Calculated properties

compound, space group, functional, remark, excess enthalpy over a mechanical mixture of C2/m InSiS3 and C2/m AlSiS3 [meV atom⁻¹]
monoclinic InAlSi2S6, "Cm, no. 8", r²SCAN+D3(BJ), doubtful: the cell and its end members may not have kept one structure, -8.772